{"formula": "trigonal MgCdZn₄Te₆", "sg": "P3m1, no. 156", "xc": "LDA", "mean electron mass [m_e]": 0.09}
{"formula": "tetragonal Cu₃Al₃SiSe₈", "sg": "P4̄, no. 81", "xc": "PBEsol", "mean electron mass [m_e]": 0.16}
{"formula": "trigonal InMnGaF₆", "sg": "P312, no. 149", "xc": "PBEsol", "mean electron mass [m_e]": 0.51}
{"formula": "ZnGaAsO", "sg": "Pca21", "xc": "AK13", "mean electron mass [m_e]": 0.16}
{"formula": "orthorhombic Cd₄Bi₆O₁₃", "sg": "Amm2, no. 38", "xc": "LDA", "remark": "doubtful", "mean electron mass [m_e]": 0.31}
{"formula": "monoclinic Na₂Al₂STeSe₂", "sg": "C2, no. 5", "xc": "HSE06", "mean electron mass [m_e]": 0.24}
{"formula": "tetragonal KLi₂SbSe₄", "sg": "I4̄2m, no. 121", "xc": "PBEsol", "mean electron mass [m_e]": 0.48}
{"formula": "trigonal KYTe₂", "sg": "P3̄m1, no. 164", "xc": "PBEsol", "mean electron mass [m_e]": 0.53}
{"formula": "InScGaB2N5", "sg": "Cm", "xc": "PBEsol", "mean electron mass [m_e]": 0.48}
{"formula": "trigonal AlSiO₃", "sg": "P3̄1m, no. 162", "xc": "PBEsol", "mean electron mass [m_e]": 1.06}
{"formula": "triclinic RbCdIrIBr₃Cl₂", "sg": "P1, no. 1", "xc": "r2SCAN", "mean electron mass [m_e]": 1.76}
{"formula": "Pb4HgS2Se3", "sg": "R3m", "xc": "vdW-DF2", "remark": "doubtful: the gap is so narrow that the bands may be inverted", "mean electron mass [m_e]": 0.13}
{"formula": "orthorhombic SrSbNO₂", "sg": "Ima2, no. 46", "xc": "r2SCAN", "mean electron mass [m_e]": 0.86}
{"formula": "CsNaMg2P2", "sg": "P4mm", "xc": "LDA+SOC", "mean electron mass [m_e]": 0.19}
{"formula": "monoclinic Y₂SnTe₄", "sg": "C2/m, no. 12", "xc": "mBJ", "remark": "doubtful", "mean electron mass [m_e]": 0.34}
{"formula": "GeGaSbSe", "sg": "P3m1", "xc": "HSE06+D3(BJ)", "mean electron mass [m_e]": 0.10}
{"formula": "PbZnTe2", "sg": "P-4m2", "xc": "LAK", "mean electron mass [m_e]": 0.77}
{"formula": "Cd4MnSe2Te3", "sg": "Imm2", "xc": "r2SCAN", "remark": "not the ground state", "mean electron mass [m_e]": 0.09}
{"formula": "trigonal Sr₃As₂", "sg": "P3̄m1, no. 164", "xc": "GLLB-SC", "mean electron mass [m_e]": 0.45}
{"formula": "tetragonal B₂NP", "sg": "P4̄m2, no. 115", "xc": "rSCAN", "mean electron mass [m_e]": 0.31}
{"formula": "tetragonal KNa₄CuO₂Se", "sg": "P4/mmm, no. 123", "xc": "WC", "mean electron mass [m_e]": 0.55}
{"formula": "Fr2RbBiH5F", "sg": "I4mm", "xc": "N12", "mean electron mass [m_e]": 0.51}
{"formula": "trigonal RbLaPbF₆", "sg": "P3, no. 143", "xc": "r2SCAN+rVV10", "remark": "doubtful", "mean electron mass [m_e]": 2.00}
{"formula": "rhombohedral PSeBr", "sg": "R3m, no. 160", "xc": "r2SCAN+D3(BJ)", "mean electron mass [m_e]": 0.49}
{"formula": "hexagonal KBeP", "sg": "P6̄m2, no. 187", "xc": "PBEsol", "mean electron mass [m_e]": 0.50}
{"formula": "hexagonal KNbTe₂", "sg": "P6̄m2, no. 187", "xc": "LDA", "mean electron mass [m_e]": 0.62}
{"formula": "tetragonal LiCu₂VSe₄", "sg": "P4̄2m, no. 111", "xc": "HISS+SOC", "mean electron mass [m_e]": 2.32}
{"formula": "tetragonal NaIn₃P₂Se₂", "sg": "P4̄m2, no. 115", "xc": "r2SCAN", "mean electron mass [m_e]": 0.13}
{"formula": "orthorhombic In₂S₂Se", "sg": "Immm, no. 71", "xc": "r2SCAN", "mean electron mass [m_e]": 0.78}
{"formula": "tetragonal Li₂CaOS", "sg": "P4/mmm, no. 123", "xc": "r2SCAN+D4", "mean electron mass [m_e]": 0.46}
{"formula": "CdHg2BeTe4", "sg": "I-4", "xc": "PBEsol", "mean electron mass [m_e]": 0.04}
{"formula": "monoclinic Cd₂SnSe₃S", "sg": "Cm, no. 8", "xc": "PBEsol", "mean electron mass [m_e]": 0.14}